With WC, we obtain for Al3GaN4 (P-43m) (remark: doubtful: it includes the strain energy of another functional's geometry) an energy of mixing from GaN and AlN in the F-43m structure of 0.082 meV/atom.